phosphosilicate glass with one P to eight Si (modelled as Si32P4O74), reaction Si-O + HCl → Si-Cl + H-O of one molecule with one Si-O bond, at one 1.63 Å bond picked for a low product, with the attacked Si bonded to 4 O, and the leaving O to 2 Si at an angle of 137° to the bond; r²SCAN+rVV10 (remark: the glass is a bond-switching model; rough, as the saddle's unstable mode wasn't resolved); zero-point correction to the transition-state energy (relative to the free gas and the empty glass) 0.09 eV
baddeleyite-type HfO2, Mo_i, charge -3, spin 1/2, about C1 symmetry, nucleus: O with 4 Hf at 2.17 to 2.28 Å and 1 Mo at 2.23 Å, 2.23 Å from the atom with the most spin; HSE06 (remark: this charge is never the stable one); isotropic ¹⁷O hyperfine coupling a -43.2 MHz; axial ¹⁷O hyperfine coupling b (A∥ = a + 2b) -3.34 MHz; quadrupole coupling eQVzz/h of ¹⁷O -1.57 MHz; field-gradient asymmetry η 0.37; net spin on the atom (in its Voronoi cell) 0.023 electrons; net s spin on the atom (in its PAW sphere) 0.005 electrons